Calculated properties

Task: estimate the r2SCAN+U shifted to the HSE06 gap result for FeAl₂TeO₈ (Cmmm, orthorhombic).
Answer: lowest photon energy with direct absorption coefficient α_dir ≥ 1 μm⁻¹ 3.30 eV, calculated E_onset − E_g 0.35 eV, lowest photon energy with direct absorption coefficient α_dir ≥ 10 μm⁻¹ 3.85 eV, α_direct at λ = 589 nm 0.00 per μm and η_max of an ideal 0.5 μm thick solar cell (direct transitions only) 2.3 %

Q: What does r²SCAN give for chromium manganese iron nitride (Cr₂MnFeN) (P4/mmm, tetragonal) (remark: metallic, and in good metals electrons carry most of the heat)?
A: The bulk modulus divided by modulus of rigidity is 1.28, the longitudinal speed of sound is 6.56 km s⁻¹, the transverse wave speed c_T is 4.06 km s⁻¹, the mean sound velocity v_m is 4.48 km s⁻¹, the Debye temperature (Θ_D) is 589 K and the κ_min is 1.6 W/mK.